Calculated properties

At the HSE06 level, O_i in an a-HfO2 stack with TiN(001) electrodes on both sides (1.7 Å from the electrode's outer plane at interface 1, 8.6×10¹³ per cm²) (remark: one site in one model; the defect moves or rebonds away from this site; includes a wider rearrangement of the stack; not checked against measurements) shows an E_f(EF,electrode) relative to molecular O2 of -3.99 eV.